Computed values

- As2 Ba1 O8 Ti1 in P3̄, Sn replacing As (SnAs), 1 in 6: TM M_tot per cell 1 μB, maximum local spin moment 0.495 μB
- Ba3 Ge1 O2 Sn1 Sr3 in R3̄m: MACE-MPA-0 (machine-learned potential) shear modulus (VRH average) 30.12 GPa, VRH-averaged elastic modulus E 73.88 GPa, elastic modulus C11 84.44 GPa, elastic modulus C12 24.35 GPa, elastic modulus C13 24.36 GPa, elastic modulus C33 90.13 GPa